1. (Lu0.875Gd0.125)2O3 (space group #206), random substitutional alloy: r2SCAN meta-GGA average sphere-integrated spin moment magnitude per Gd atom 6.84 Bohr magnetons
2. AcBi3S6 (space group P21/m), interstitial H, in the growth that favours it most: r2SCAN+rVV10 with HSE06 band edges charge-state +1 formation energy (E_F at the VB maximum) -0.12 eV, charge-state -1 formation energy (E_F at the VB maximum) 3.04 eV
3. Ag2GeS3 (space group Cc), (010) surface, ending in Ag over S: r2SCAN meta-GGA average surface stress (f_xx + f_yy)/2 (positive in tension) 0.1 N/m
4. monoclinic Ti7P4 (space group #12), (20-1) slab, outermost layer Ti, subsurface P and, on the other side, outermost layer P, subsurface Ti: r2SCAN meta-GGA surface energy γ̄ (mean of top and bottom surfaces) 1.95 J/m^2, average isotropic surface stress (positive = tensile) 0.9 N/m
5. diamond-cubic C, Sb_i migration, neutral, unpaired electrons: 1: RPA+ on r2SCAN's orbitals (remark: The program warned of lost_moment) ΔE_m for three-dimensional migration 5.83 eV
6. ferrobustamite (Ca5FeSi6O18): r2SCAN+U net spin moment 0.13 Bohr magnetons per atom
7. tetragonal MgBeSi2P4 (space group #82), O at the P position: r2SCAN with HSE06 band edges (1+/0) level relative to the valence band maximum 1.22 eV, (1+/0) level's depth below the conduction band minimum 0.76 eV, (0/1-) level relative to the valence band maximum 1.36 eV, (0/1-) level's depth below the conduction band minimum 0.62 eV
8. α-quartz SiO2, interstitial Cu next to Al at the Si position: HSE06 hybrid DFT binding energy (Fermi energy at the valence band edge, positive = bound) 1.22 eV, binding energy (Fermi energy at mid-gap, positive = bound) 1.46 eV, binding energy (neutral defects, positive = bound) 6.61 eV
9. tetradymite-type Bi2Te2Se (space group R-3m), Bi vacancy, in the growth that favours it most: r2SCAN+rVV10 with HSE06 band edges defect formation enthalpy with the Fermi energy at midgap 1.17 eV
10. monoclinic Sr6Sc2Al4O15 (space group #5), Al-on-Sc antisite defect: r2SCAN with HSE06 band edges (remark: further charges may be stable) no. of unpaired electrons for defect charge +2 0.00, no. of unpaired electrons for defect charge +1 1, no. of unpaired electrons for defect charge 0 0.00, no. of unpaired electrons for defect charge -2 0.00
11. tetragonal Ti2Pt2GaSb (space group #122), (001) slab, outermost layer a half-occupied layer of Pt, subsurface Ti2GaSb: r2SCAN meta-GGA out-of-plane displacement of outer platinum atoms (positive away from the slab centre) -0.36 Å
12. monoclinic C8H4O4Sn (space group #5): r2SCAN+rVV10 energy cost of exfoliation per unit area (ΔE_exf) 10.7 meV/Å^2, E_exf 11 meV atom⁻¹, depth of the monolayer valence band maximum below the vacuum level 5.16 eV